Simulation summary

Within DFT (PBEsol), Fe4HfSi3 (P4/mmm, no. 123) (-1% isotropic strain within the (001) plane) (remark: without LO-TO splitting) is found to have a top optical phonon of 438 cm⁻¹.